DFT results

When BaCdO8Se2 in P-1 is calculated with PBEsol, the volume per atom is 15 Å3/atom.
We ran SevenNet-l3i5 (machine-learned potential) on zirconium at the titanium position (Zr_Ti) in La3Sb5Ti in P63/mcm (1 in 4) and found that its ΔE_sub is -0.5 eV.
We ran MACE-MPA-0 (machine-learned potential) on a neutral Ta vacancy in Ti4TaC4 in I4/m (36-atom cell, from the pure elements) and found that its formation energy is 4.3 eV.
We ran sX-LDA on PPtY in P-6m2 and found that its density of states within about 0.4 eV of the Fermi energy is 0.320 states/eV per atom.
When InGaNAs in Cm is calculated with PBEsol (remark: without LO-TO splitting), the highest phonon wavenumber at q = 0 (without LO–TO splitting) is 506 cm^-1.
When MgScZrIr in F-43m is calculated with SevenNet-l3i5+D3(BJ) (machine-learned potential), the bulk modulus is 117 GPa.
When the (001) surface plane of Au4Si in C2221 (7.8 Å film) is calculated with HSE06, the theoretical band gap Eg is 0.0 eV.
When the (010) surface of GeSiN2O in Cc (11.3 Å film) is calculated with r2SCAN, the valence band maximum below the vacuum level is 6.8 eV.
We ran LDA on antimony at the silver position (Sb_Ag) in 3R-silver indium oxide (1 in 7) (remark: doubtful: the moment doesn't fit the electron count, so bands are partly filled on this k-mesh) and found that its net μ_spin per cell is 1.487 μ_B and its largest single-site spin moment (m_max) is 0.799 μ_B.
When the (100) surface plane of tetragonal perovskite cesium strontium chloride (3.9 Å film) is calculated with r2SCAN+D3(BJ), the E_vac − E_CBM is 1.7 eV.
When CeOsSi3 in I4mm is calculated with r2SCAN, the density of states within about 0.2 eV of the Fermi energy is 0.665 states/eV per atom.
We ran PBEsol on AuC2K in P4/mmm and found that its cell length a is 4.227 Å and its c-axis length is 5.179 Å.
When neutral boron at an interstitial site (B_i) in Al3Au7La2 in P2/m (24-atom cell, from the pure elements) is calculated with r2SCAN, the formation energy is 1.8 eV.
We ran HSE06+D3(BJ) on a free-standing 2D crystal of SnTe4Zr in Cmc21 (2 layers) and found that its theoretical band gap Eg is 0.9 eV.
We ran HISS on the (100) surface of SrAuZn3 in I4mm (8.5 Å film) and found that its E_vac − EF is 3.4 eV.
When niobium at the zirconium position (Nb_Zr) in Rh2ScZr in Fm-3m (1 in 8) is calculated with r2SCAN, the cell length a is 6.486 Å, the mean dopant-site bond length (CN = 8) is 2.755 Å and the lattice volume change on a per-atom basis is -0.552 %.